Ca6Se3O2 in C2/m was studied in N12-SX, where its calculated smallest valence-to-conduction band gap at the same k-point equals 1.094 eV. monoclinic sodium gold cobalt oxide Na₂AuCoO₄ in No. 8 (+0.75% biaxial strain in the (100) plane) was studied in r2SCAN meta-GGA, where its average volume per atom equals 14.0 Å³ per atom.